PdPt₈ (space group I4/mmm) by r²SCAN → formation energy -0.01 eV per atom
Ag2PbZnTe3S (space group Cm) by r2SCAN+rVV10 → volume 29.8 Å³ per atom
antiperovskite Sc₃InC (1 1 0) surface (space group Pm-3m) by r2SCAN+rVV10 → work function 2.52 eV
Nb₂B (1 0 0) surface (space group I4/mcm) by r²SCAN → surface energy 2.99 J/m²